Computed values

hexagonal SiC (4H, P6₃mc) with 1.3×10²¹ Zn atoms/cm³ occupying 2.78% of the C positions, ordered array of neutral impurities on hexagonal (h) sites, 4 nearest-neighbor Si, pure host's r2SCAN lattice, local symmetry 3m, spin-orbit coupling neglected by LAK on r2SCAN geometries (remark: not checked against measurements; another form is close in energy, and other methods may prefer it) -> computed ⟨EIB⟩ − EV of the lowest majority-spin gap impurity band 0.97 eV, computed lowest majority-spin in-gap impurity band, lower edge relative to the valence band maximum 0.64 eV, computed upper band edge of the lowest majority-channel dopant band within the bandgap, referenced to the VBM 1.26 eV, filling of the lowest majority-spin dopant-induced band inside the gap 100 %, localization on Zn of the lowest majority-spin impurity band in the gap 30 %, weight on atoms neighboring Zn of the lowest majority-spin impurity band in the band gap 30 %
AlN (P63mc) with Se on 6.25% of the N sites (3.0×10²¹ cm⁻³), periodic array of neutral dopants, at the undoped r2SCAN lattice, no spin-orbit coupling by r²SCAN (remark: not checked against measurements; the structure may be peculiar to so small a cell) -> computed ⟨EIB⟩ − EV of the lowest majority-spin gap impurity band 0.15 eV, computed lowest majority-spin in-gap impurity band, lower edge relative to the valence band maximum -0.27 eV, computed upper band edge of the lowest majority-channel dopant band within the bandgap, referenced to the VBM 0.51 eV, filling of the lowest majority-spin dopant-induced band inside the gap 100 %, localization on Se of the lowest majority-spin impurity band in the gap 35 %, weight on atoms neighboring Se of the lowest majority-spin impurity band in the band gap 11 %
HfS2 (P-3m1) with Nb on 4.17% of the Hf sites (6.2×10²⁰ cm⁻³), bulk layered crystal, periodic array of neutral dopants, at the undoped r2SCAN+rVV10 lattice, site symmetry 2/m, no spin-orbit coupling by LAK on r2SCAN+rVV10 geometries (remark: not checked against measurements; another form is close in energy, and other methods may prefer it) -> computed ⟨EIB⟩ − EV of the lowest majority-spin gap impurity band 0.75 eV, computed lowest majority-spin in-gap impurity band, lower edge relative to the valence band maximum 0.69 eV, computed upper band edge of the lowest majority-channel dopant band within the bandgap, referenced to the VBM 0.78 eV, filling of the lowest majority-spin dopant-induced band inside the gap 100 %, localization on Nb of the lowest majority-spin impurity band in the gap 62 %, weight on atoms neighboring Nb of the lowest majority-spin impurity band in the band gap 17 %